Computed values

* CsVWO6 [P1]: r²SCAN magnetic moment 0.00 Bohr magnetons per atom
* AcPO4 [Cmcm]: r²SCAN mean atomic volume 15.2 Å3/atom
* GeF2·H2O [No. 4]: HSE06 theoretical lowest direct bandgap 5.66 eV
* NbS2F2 [P-1]: r²SCAN+rVV10 magnetic moment 0.00 Bohr magnetons per atom
* IRu2Y2 [No. 194]: r²SCAN+rVV10 formation energy from the elements -0.63 eV per atom
* C2K2Ni [No. 164]: HSE06 theoretical E_g 1.12 eV
* CCa2F2N2 [No. 11]: PBE0 theoretical E_g 5.85 eV
* AuLi3O2 [No. 69]: HSE06 theoretical E_g 2.78 eV
* B2LaNNi2 [No. 139]: r²SCAN mean atomic volume 11.3 Å3/atom
* Al3Pd2Y [No. 191]: r²SCAN mean atomic volume 17.5 Å3/atom
* Cu2LiLuP2 [No. 164]: r²SCAN theoretical density 7.06 g/cm^3, energy relative to competing phases -13 meV per atom, cohesive energy of the solid 4.27 eV per atom, N(E_F) 0.05 per eV per atom
* BiSnSe2Br [C2/m]: r²SCAN+rVV10 (remark: without LO-TO splitting) highest phonon wavenumber at q = 0 (without LO–TO splitting) 178 cm-1